When NiCu<sub>4</sub> (space group R-3m, rhombohedral) is calculated with PET-OMat-S (machine-learned potential), the volume per atom is 11.5 Å³/atom.
When FePtGeSi (space group P2<sub>1</sub>, monoclinic) is calculated with PET-OMat-S (machine-learned potential), the E<sub>f</sub> is -0.28 eV atom⁻¹.
When CdHgZnS3 (space group P3m1) (-1% biaxial strain in the (0001) plane) is calculated with PBE, the calculated smallest valence-to-conduction band gap at the same k-point is 0.449 eV.
When NaSb<sub>2</sub>NbO<sub>6</sub> (space group P4mm, tetragonal) (under 1 GPa pressure) is calculated with PBE+D3(BJ), the volume per atom is 14.2 Å³/atom.